formula; space group; case; theory; remark; result
La₂PdCu₃Ge₄; P4̄m2; neutral copper vacancy (5-fold site), 30-atom cell, from the pure elements; MACE-MPA-0 (machine-learned potential); -; defect formation enthalpy ΔHf 0.7 eV
hafnium digermanide(110) slab; Cmcm; 11.0 Å film; r²SCAN; doubtful; electronic density of states near the Fermi level (within about 0.2 eV) 0.317 states/eV per atom
La₂Ir₃CuP₄; C222; -; r²SCAN+rVV10; -; electronic density of states near the Fermi level (within about 0.4 eV) 0.412 states/eV per atom
titanium dibromide; C2/m; neutral bromine vacancy (site 2 of 2), 36-atom cell, Ti-rich; r²SCAN+D3(BJ); -; defect formation enthalpy ΔHf 0.9 eV
PdAl₃; Pnma; -; PET-OMAD-S (machine-learned potential); -; formation energy from the elements -0.5 eV/atom
Fe₆Co₅Ni; -; (101̄0)-oriented film, about 10 Å thick ({211} on the underlying cubic axes), with Ru for the outermost Fe; HSE; doubtful: the cells may differ in a second way, such as a distortion that only some of them made, so their differences needn't come from the stated change; net magnetic moment μ 2.3 μ_B/atom
HfNb₂TiO₈; Pm; oxygen-site nitrogen (site 4 of 8), 1 in 16; SOGGA11; doubtful: it includes the strain energy of another functional's geometry; substitution energy E_sub 2.2 eV
Ti₄Ga₂AlGe₅; C2; titanium-site hafnium (12-fold site), 1 in 16; HSE; -; electronic density of states near the Fermi level (within about 0.4 eV) 0.352 states/eV per atom
Ti4NbGa3; I4/mcm; -; r²SCAN; -; formation energy from the elements -0.5 eV/atom
Sc₂Ni₆Si(0001) slab; P3̄m1; 15.9 Å film; SG4; doubtful: it includes the strain energy of another functional's geometry; surface formation energy 1.9 J/m2
K₂CdAsH; P2₁/m; cadmium-site gallium, 1 in 8; r²SCAN+D3(BJ); -; substitution energy E_sub 0.8 eV
TaPt₂S₃Se₃; Cm; nanosheet, 1 layer; DFT-LDA; doubtful: it includes the strain energy of another functional's geometry; formation energy from the elements -0.5 eV/atom
BaYb2NiO5; Immm; (100) surface, 7.4 Å film; optPBE-vdW; "doubtful: the cells may be in different spin or electronic states, so their differences needn't come from the stated change; 4f moments left out"; net magnetic moment μ 0.0 μ_B/atom
HfPd₄Al₃; R3̄m; hafnium-site tantalum, 1 in 4; r²SCAN; -; electronic density of states near the Fermi level (within about 0.4 eV) 0.436 states/eV per atom
RuPdO4; Cmmm; -; r²SCAN; -; formation energy from the elements -0.9 eV/atom
AuNiBi₂(101̄0) slab; P3̄m1; 3.8 Å film; vdW-DF3-opt1; doubtful; E_vac − EF 4.4 eV
Ba₂MnAs₂O₈; P1̄; -; r²SCAN; -; maximum spin magnetic moment on a single atom 4.304 Bohr magnetons
TaNi₂Al₃; P4/mmm; -; GGA-PBEsol; without LO-TO splitting; ω_max(Γ) 363 1/cm
As₃Se₄; -; nanosheet; HSE; doubtful; electronic density of states near the Fermi level (within about 0.4 eV) 0.319 states/eV per atom
Pd₅CuAs; P4/mmm; neutral copper on the palladium site (12-fold site), 28-atom cell, from the pure elements; PET-OMat-S (machine-learned potential); -; defect formation enthalpy ΔHf 0.1 eV
Ca2MgPd3Sb4; P-4m2; neutral Ca interstitial, 30-atom cell; HSE; -; electronic density of states near the Fermi level (within about 0.4 eV) 0.257 states/eV per atom
SrLa₂P₂N₆; P1̄; neutral nitrogen vacancy (site 3 of 3), 33-atom cell, from the pure elements; r²SCAN; -; defect formation enthalpy ΔHf 2.9 eV
γ-molybdenum monocarbide; -; molybdenum-site calcium, 1 in 18; r²SCAN; -; substitution energy E_sub 5.1 eV
Ca2AgAl7; C222; Zn substituting for Al (site 4 of 5), 1 in 21; DFT-LDA; -; electronic density of states near the Fermi level (within about 0.4 eV) 0.289 states/eV per atom